{"formula": "LaPt4ZnGa2", "sg": "R-3m", "xc": "r2SCAN", "calculated density [g/cm3]": 13.15, "mean nearest-neighbour distance [Å]": 2.630, "length of lattice vector a [Å]": 4.277, "unit cell dimension c [Å]": 26.88, "average Zn-site bond length (8 nearest neighbors) [Å]": 2.590}